Computed values

LAK on r2SCAN geometries gives an O atom (bonded to 1 In, 1 Ga and 3 Zn; to 1 In, 1 Ga and 2 Zn without the defect; 3.93 Å from the defect) at an O vacancy (charge 0; the missing O was bonded to 1 In, 1 Ga and 2 Zn; nearest metals Zn at 1.6 Å, In at 1.9 Å, Zn at 2.3 Å, Ga at 2.5 Å and Zn at 3.2 Å) in a-In–Ga–Zn–O with cation ratio In:Ga:Zn = 1:1:2 (remark: such values missed their lab check; a learned potential made the glass; it may ionize in a larger cell; includes a lasting rearrangement of the glass) a NQCC C_Q for ¹⁷O of -1.73 MHz.
r²SCAN gives an O atom (bonded to 1 In and 2 Ga at 1.84 to 2.23 Å) in InGaZnO4 quenched into the amorphous state at 270 K ps⁻¹ (melt-quench model no. 1, without defects) (remark: such values missed their lab check; a learned potential made the glass) a NQCC C_Q for ¹⁷O of 4.80 MHz and an asymmetry ηQ of the quadrupole coupling tensor of 0.41.
r²SCAN gives an O atom (bonded to 3 In; 3.71 Å from the defect) at an O vacancy (charge +2; the missing O was bonded to 3 In and 1 Zn; nearest metals Zn at 2.5 Å, In at 2.6 Å, In at 2.7 Å, In at 2.7 Å and In at 3.0 Å) in amorphous In-Zn oxide (In:Zn = 5:1) (remark: such values missed their lab check; a learned potential made the glass) a NQCC C_Q for ¹⁷O of 6.17 MHz and an asymmetry ηQ of the quadrupole coupling tensor of 0.52.
LAK on r2SCAN geometries gives an O atom (bonded to 3 In; to 3 In and 1 Zn without the defect; 3.98 Å from the defect) at interstitial H (charge -1; as a hydroxyl; nearest metals Zn at 2.5 Å, In at 2.7 Å, Zn at 2.7 Å, In at 3.0 Å and Ga at 3.1 Å) in a-In–Ga–Zn–O with cation ratio In:Ga:Zn = 2:2:1 (remark: such values missed their lab check; a learned potential made the glass; metals trap two of the electrons, and in HSE06 such forms are almost never as stable as charge +1) a NQCC C_Q for ¹⁷O of 4.20 MHz.
r2SCAN with semicore states predicts that an O atom (bonded to 2 In, 1 Ga and 1 Zn at 1.94 to 2.20 Å) in a-In–Ga–Zn–O with cation ratio In:Ga:Zn = 4:2:3 (melt-quench model no. 4, without defects) (remark: such values missed their lab check; a learned potential made the glass) has a NQCC C_Q for ¹⁷O of 1.51 MHz.
LAK on r2SCAN geometries predicts that an O atom (bonded to 2 In and 2 Zn at 1.96 to 2.18 Å) in amorphous In-Zn mixed oxide with a molar In-to-Zn ratio of 1:5 (melt-quench model no. 1, without defects) (remark: such values missed their lab check; a learned potential made the glass) has a NQCC C_Q for ¹⁷O of 1.48 MHz.
r²SCAN predicts that an O atom (bonded to 2 Ga and 2 Zn; 3.95 Å from the defect) at interstitial H (charge -1; as a hydroxyl; nearest metals Ga at 2.4 Å, Ga at 2.4 Å, Ga at 2.5 Å, Ga at 2.5 Å and Ga at 2.6 Å) in amorphous Ga-Zn mixed oxide with a molar Ga-to-Zn ratio of 2:1 (remark: such values missed their lab check; a learned potential made the glass; metals trap two of the electrons, and in HSE06 such forms are almost never as stable as charge +1) has a NQCC C_Q for ¹⁷O of 1.61 MHz and an asymmetry ηQ of the quadrupole coupling tensor of 0.21.
HSE06 on r2SCAN geometries predicts that an O atom (bonded to 4 In; 3.30 Å from the defect) at an O vacancy holding two H (charge +2; as one H on metal and a hydroxyl; the missing O was bonded to 2 In and 2 Ga; nearest metals Ga at 2.0 Å, In at 2.2 Å, Ga at 2.2 Å, In at 2.7 Å and Ga at 3.4 Å) in amorphous In-Ga mixed oxide with a molar In-to-Ga ratio of 3:1 (remark: such values missed their lab check; a learned potential made the glass) has a NQCC C_Q for ¹⁷O of 1.93 MHz.
LAK on r2SCAN geometries gives an O atom (bonded to 2 In and 1 Ga at 1.91 to 2.23 Å) in amorphous In-Ga mixed oxide with a molar In-to-Ga ratio of 1:2 (melt-quench model no. 1, without defects) (remark: such values missed their lab check; a learned potential made the glass) a NQCC C_Q for ¹⁷O of 4.63 MHz.
r²SCAN predicts that an O atom (bonded to 4 In; 3.22 Å from the defect) at an O vacancy (charge 0; the missing O was bonded to 3 In and 1 Zn; nearest metals Zn at 1.9 Å, In at 2.0 Å, In at 2.1 Å, In at 2.3 Å and In at 3.7 Å) in amorphous In-Ga-Zn oxide (In:Ga:Zn = 4:1:1) (remark: such values missed their lab check; a learned potential made the glass; it may ionize in a larger cell) has a NQCC C_Q for ¹⁷O of -1.15 MHz and an asymmetry ηQ of the quadrupole coupling tensor of 0.74.
HSE06 on r2SCAN geometries gives an O atom (bonded to 2 In and 1 Ga; 2.26 Å from the defect) at an O vacancy holding two H (charge +2; as one H on metal and a hydroxyl; the missing O was bonded to 4 In; nearest metals In at 2.0 Å, In at 2.3 Å, In at 2.4 Å, In at 2.7 Å and In at 3.6 Å) in a-In–Ga–Zn–O with cation ratio In:Ga:Zn = 2:1:1 (remark: such values missed their lab check; a learned potential made the glass) a NQCC C_Q for ¹⁷O of 5.07 MHz.
HSE06 on r2SCAN geometries gives an O atom (bonded to 1 Ga and 3 Zn; 3.35 Å from the defect) at an O vacancy (charge +2; the missing O was bonded to 1 Ga and 3 Zn; nearest metals Zn at 1.9 Å, Zn at 2.4 Å, Ga at 2.8 Å, Zn at 3.0 Å and Zn at 3.1 Å) in a-In–Ga–Zn–O with cation ratio In:Ga:Zn = 1:3:6 (remark: such values missed their lab check; a learned potential made the glass) a NQCC C_Q for ¹⁷O of 4.04 MHz.
r²SCAN gives an O atom (bonded to 2 In and 1 Zn; 2.57 Å from the defect) at interstitial H (charge -1; as H on metal; nearest metals In at 1.8 Å, Zn at 1.9 Å, Ga at 2.7 Å, In at 2.9 Å and In at 3.3 Å) in a-In–Ga–Zn–O with cation ratio In:Ga:Zn = 3:1:1 (remark: such values missed their lab check; a learned potential made the glass; usually not the lowest form at this charge) a NQCC C_Q for ¹⁷O of 5.24 MHz and an asymmetry ηQ of the quadrupole coupling tensor of 0.59.
HSE06 on r2SCAN geometries predicts that an O atom (bonded to 1 Ga and 3 Zn; 3.00 Å from the defect) at an O vacancy holding one H (charge +1; as H on metal; the missing O was bonded to 1 In, 1 Ga and 2 Zn; nearest metals Ga at 1.7 Å, Zn at 2.1 Å, Zn at 2.3 Å, In at 2.8 Å and Ga at 3.5 Å) in a-In–Ga–Zn–O with cation ratio In:Ga:Zn = 1:3:2 (remark: such values missed their lab check; a learned potential made the glass) has a NQCC C_Q for ¹⁷O of 2.90 MHz.
HSE06 on r2SCAN geometries gives an O atom (bonded to 1 In and 2 Zn; 3.18 Å from the defect) at an O vacancy (charge 0; the missing O was bonded to 2 In and 2 Zn; nearest metals Zn at 1.8 Å, In at 1.9 Å, Zn at 2.2 Å, In at 2.5 Å and In at 2.9 Å) in a-In–Ga–Zn–O with cation ratio In:Ga:Zn = 2:1:2 (remark: such values missed their lab check; a learned potential made the glass; it may ionize in a larger cell) a NQCC C_Q for ¹⁷O of 2.61 MHz.
r²SCAN gives an O atom (bonded to 2 In and 2 Ga at 1.82 to 2.45 Å) in amorphous In-Ga mixed oxide with a molar In-to-Ga ratio of 1:1 (melt-quench model no. 1, without defects) (remark: such values missed their lab check; a learned potential made the glass) a NQCC C_Q for ¹⁷O of -2.84 MHz and an asymmetry ηQ of the quadrupole coupling tensor of 0.61.
r²SCAN gives an O atom (bonded to 2 In and 1 Ga at 1.80 to 2.19 Å) in a-In–Ga–Zn–O with cation ratio In:Ga:Zn = 3:1:2 (melt-quench model no. 3, without defects) (remark: such values missed their lab check; a learned potential made the glass; the sign means little, as η is near 1) a NQCC C_Q for ¹⁷O of 5.23 MHz and an asymmetry ηQ of the quadrupole coupling tensor of 0.91.
LAK on r2SCAN geometries gives an O atom (bonded to 3 Ga; 3.02 Å from the defect) at interstitial H (charge -1; as H on metal; nearest metals Ga at 1.6 Å, Ga at 2.1 Å, Ga at 2.8 Å, Ga at 2.8 Å and Ga at 3.5 Å) in amorphous Ga2O3 (remark: such values missed their lab check; a learned potential made the glass; usually not the lowest form at this charge) a NQCC C_Q for ¹⁷O of 5.35 MHz.
r²SCAN predicts that an O atom (bonded to 2 In and 2 Zn; 4.00 Å from the defect) at interstitial H (charge -1; as H on metal; nearest metals In at 1.9 Å, In at 1.9 Å, In at 3.1 Å, Zn at 3.1 Å and Zn at 3.2 Å) in amorphous In-Zn mixed oxide with a molar In-to-Zn ratio of 1:2 (remark: such values missed their lab check; a learned potential made the glass; usually not the lowest form at this charge) has a NQCC C_Q for ¹⁷O of -1.37 MHz and an asymmetry ηQ of the quadrupole coupling tensor of 0.41.
HSE06 on r2SCAN geometries gives an O atom (bonded to 1 In and 3 Zn; to 1 In and 4 Zn without the defect; 3.70 Å from the defect) at an O vacancy (charge +2; the missing O was bonded to 2 In and 2 Zn; nearest metals In at 2.2 Å, Zn at 2.5 Å, Zn at 2.5 Å, In at 2.7 Å and In at 3.2 Å) in amorphous In-Zn mixed oxide with a molar In-to-Zn ratio of 1:3 (remark: such values missed their lab check; a learned potential made the glass) a NQCC C_Q for ¹⁷O of -1.82 MHz.
r²SCAN predicts that an O atom (bonded to 4 In at 2.15 to 2.32 Å) in amorphous In-Ga-Zn oxide (In:Ga:Zn = 10:1:1) (defect-free, quenched sample 4) (remark: such values missed their lab check; a learned potential made the glass) has a NQCC C_Q for ¹⁷O of 4.63 MHz and an asymmetry ηQ of the quadrupole coupling tensor of 0.13.
r²SCAN gives an O atom (bonded to 2 In and 1 Zn; 3.61 Å from the defect) at an O vacancy holding two H (charge 0; as two H on metals; the missing O was bonded to 4 In; nearest metals In at 2.1 Å, In at 2.2 Å, In at 2.7 Å, In at 3.0 Å and In at 3.5 Å) in amorphous In-Zn mixed oxide with a molar In-to-Zn ratio of 2:1 (remark: such values missed their lab check; a learned potential made the glass; the structure isn't a minimum in HSE06) a NQCC C_Q for ¹⁷O of 5.14 MHz and an asymmetry ηQ of the quadrupole coupling tensor of 0.08.
HSE06 on r2SCAN geometries predicts that an O atom (bonded to 3 In; 3.95 Å from the defect) (the higher in coupling of 2 such) at interstitial H (charge +1; as a hydroxyl; nearest metals In at 2.6 Å, In at 2.6 Å, In at 2.7 Å, In at 3.1 Å and In at 3.3 Å) in non-crystalline In2O3 (remark: such values missed their lab check; a learned potential made the glass) has a NQCC C_Q for ¹⁷O of 5.62 MHz.
r²SCAN predicts that an O atom (bonded to 2 In, 1 Ga and 1 Zn; 3.70 Å from the defect) at interstitial H (charge -1; as a hydroxyl; nearest metals Zn at 2.3 Å, In at 2.5 Å, Ga at 2.6 Å, In at 2.8 Å and In at 3.4 Å) in a-In–Ga–Zn–O with cation ratio In:Ga:Zn = 3:2:1 (remark: such values missed their lab check; a learned potential made the glass; it may ionize in a larger cell; metals trap two of the electrons, and in HSE06 such forms are almost never as stable as charge +1; the sign means little, as η is near 1) has a NQCC C_Q for ¹⁷O of 2.43 MHz and an asymmetry ηQ of the quadrupole coupling tensor of 0.97.
LAK on r2SCAN geometries predicts that an O atom (bonded to 1 Ga and 2 Zn; 2.99 Å from the defect) at an O vacancy holding one H (charge -1; as H on metal; the missing O was bonded to 1 Ga and 3 Zn; nearest metals Zn at 1.5 Å, Zn at 1.6 Å, Zn at 1.8 Å, Zn at 2.0 Å and Zn at 3.3 Å) in amorphous Ga-Zn mixed oxide with a molar Ga-to-Zn ratio of 1:2 (remark: such values missed their lab check; a learned potential made the glass; metals trap two of the electrons, and in HSE06 such forms are almost never as stable as charge +1; the sign means little, as η is near 1) has a NQCC C_Q for ¹⁷O of -3.68 MHz.
r²SCAN predicts that an O atom (bonded to 3 In and 1 Zn at 2.10 to 2.33 Å) in amorphous In-Ga-Zn oxide (In:Ga:Zn = 5:1:3) (defect-free, quenched sample 4) (remark: such values missed their lab check; a learned potential made the glass) has a NQCC C_Q for ¹⁷O of -2.03 MHz and an asymmetry ηQ of the quadrupole coupling tensor of 0.57.
LAK on r2SCAN geometries predicts that an O atom (bonded to 3 In and 1 Zn; 3.05 Å from the defect) at interstitial H (charge +1; as a hydroxyl; nearest metals Zn at 2.2 Å, Zn at 2.3 Å, In at 2.4 Å, Zn at 2.8 Å and In at 2.9 Å) in amorphous In-Zn mixed oxide with a molar In-to-Zn ratio of 1:1 (remark: such values missed their lab check; a learned potential made the glass; the sign means little, as η is near 1) has a NQCC C_Q for ¹⁷O of -1.82 MHz.
r2SCAN with semicore states gives an O atom (bonded to 4 Zn at 1.97 to 2.09 Å) in amorphous Ga-Zn mixed oxide with a molar Ga-to-Zn ratio of 1:5 (melt-quench model no. 1, without defects) (remark: such values missed their lab check; a learned potential made the glass) a NQCC C_Q for ¹⁷O of 1.40 MHz.